First-principles data

r2SCAN+rVV10 predicts that monolayer SiGeSeTe in the SnS structure (Si, Te above, Ge, Se below) (uniform polarization reversal at fixed lattice, s is the path length over all atoms) (remark: not checked against measurements) has an armchair component of the metal polar displacement at path length s = 0.09 Å of 0.38 angstrom, an armchair component of the metal polar displacement at path length s = 0.22 Å of 0.29 angstrom, an armchair component of the metal polar displacement at path length s = 0.32 Å of 0.22 angstrom, an armchair component of the metal polar displacement at path length s = 0.42 Å of 0.13 angstrom and an armchair component of the metal polar displacement at path length s = 0.56 Å of 0.00 angstrom.